Simulation summary

Task: estimate the DFT (PBE) result for CNTi₂(112̄0) surface [R3̄m] (9.1 Å thick film).
Answer: average distance from each atom to its closest neighbor 2.062 Å, slab thickness between the outermost nuclei 7.645 Å and minimum interatomic distance 2.001 Å

Task: estimate the DFT (PBE) result for orthorhombic LaO₄Ta(010) surface (22.5 Å thick film).
Answer: average distance from each atom to its closest neighbor 2.037 Å, slab thickness between the outermost nuclei 20.69 Å and minimum interatomic distance 1.881 Å